DFT results

formula; space group; functional; remark; magnetic moment per atom [μB per atom]
CuHf6N4; Cmcm; r²SCAN; -; 0.00
γ-CuBe; -; r²SCAN; -; 0.00
chromium oxide (Cr2O3); R-3c; r²SCAN; -; 0.00
intermetallic SrAu2; Imma; r²SCAN; -; 0.00
intermetallic FePt5; Cmmm; r²SCAN; -; 0.87
hafnium germanide (Hf2Ge); P-62m; r²SCAN; -; 0.00
MnNi5; C2/m; r²SCAN; -; 1.18
cerium thallium oxide (Ce3TlO); Pm-3m; r²SCAN+rVV10; the magnetic order is undecided; 0.00
Ca16SnGe15O48; P-1; r²SCANh; -; 0.00
BiSb3Te3; R3m; r²SCAN+rVV10; -; 0.00
tantalum tungsten nitride (TaW4N6); P6_3/mcm; r²SCAN; -; 0.00
Ce4Si3S12; R3c; r²SCAN; the magnetic order is undecided; 0.21